Calculated properties

Rh(CH2CHCH2)(CO)2* dissociation into Rh(CO)2* and CH2CHCH2* on Rh(211) with 7.5 preadsorbed CO per nm², slab area 1.07 × 10⁻¹⁴ cm² per cell by r2SCAN+rVV10//rev-vdW-DF2 (remark: the same calculation in rev-vdW-DF2 missed its lab check on clean surfaces' barriers; the layer rearranges into a higher form than its reference, and a lower one may exist; the slab's lower magnetic state isn't used) → activation barrier relative to the adsorbed reactant 0.78 eV, energy of the activated complex relative to the reactant in the gas phase -2.52 eV
SiHBr3* → SiHBr2* + Br* on the Si/Ti-terminated C54-TiSi2(131) surface (lattice parameters a < b < c) by r2SCAN+rVV10//rev-vdW-DF2 (remark: the same calculation in rev-vdW-DF2 missed its lab check; it probably has a faster way to split; further bonds break past the saddle) → activation barrier relative to the adsorbed reactant 0.16 eV, energy of the activated complex relative to the reactant in the gas phase -1.05 eV
reaction Al(Me-amd)(CH3)2* → Al(Me-amd)(CH3)* + CH3* on Al-terminated Ni2Al3(10-11), Me-amd: N,N'-dimethylacetamidinate by optB88-vdW//rev-vdW-DF2 (remark: the same calculation in rev-vdW-DF2 missed its lab check) → activation barrier relative to the adsorbed reactant 0.53 eV, energy of the activated complex relative to the reactant in the gas phase -1.89 eV
*CH3OH → *CH2OH + *H on Ir(211) predosed with fluorine to 12.8 atoms nm⁻², slab area 1.09 × 10⁻¹⁴ cm² per cell by r2SCAN+rVV10//rev-vdW-DF2 (remark: the same calculation in rev-vdW-DF2 missed its lab check on clean surfaces' barriers) → activation barrier relative to the adsorbed reactant 0.50 eV, transition-state energy relative to the separately adsorbed products 0.45 eV, ΔΔE_TS (covered − clean, each vs. gas phase) -0.23 eV
reaction Ti(N(CH3)2)2(NH3)Cl2* → Ti(N(CH3)2)2(NH2)Cl2* + H* on N/Ti-terminated TiN(100) by rev-vdW-DF2 (remark: this method missed its lab check) → activation barrier relative to the adsorbed reactant 1.33 eV
reaction Ru(cymene)(tmm)* → Ru(tmm)* + cymene* on Ru(0001) precovered with 7.5 O per nm², 1.59 nm² cell, cymene: p-cymene, tmm: trimethylenemethane by r2SCAN+rVV10//rev-vdW-DF2 (remark: the same calculation in rev-vdW-DF2 missed its lab check on clean surfaces' barriers; the path may rise further; only an estimate, as no saddle converged) → activation barrier relative to the adsorbed reactant 1.64 eV
the reaction Ti(CH3)Cl3* → TiCl3* + CH3* on Al-terminated Al3Ti(110) by r2SCAN+rVV10//rev-vdW-DF2 (remark: the same calculation in rev-vdW-DF2 missed its lab check; the program warned about an electronic state) → activation barrier relative to the adsorbed reactant 0.59 eV, energy of the activated complex relative to the reactant in the gas phase -1.74 eV
dissociation of adsorbed SiI3CH3 into adsorbed CH3 and SiI3 on Si-terminated hexagonal MoSi2(10-11) by rev-vdW-DF2 (remark: this method missed its lab check) → activation barrier relative to the adsorbed reactant 1.59 eV, energy of the activated complex relative to the reactant in the gas phase 0.87 eV